Computed values

r2SCAN+rVV10 shifted to the HSE06 gap predicts that CsKNa₂Te₂ in P4mm, tetragonal has a n∞ of 2.05, an optical dielectric constant of 4.20, a refractive index at 589 nm of 2.19, a long-wavelength birefringence of 0.021, a birefringence at 589 nm of 0.024 and an Abbe number of 9.2.
DFT-r2SCAN gives SmPt₂Ge₂ in P4/nmm, tetragonal a first-neighbor distance r(Pt–Ge) of 2.44 angstrom and a first-neighbor distance r(Sm–Ge) of 3.27 angstrom.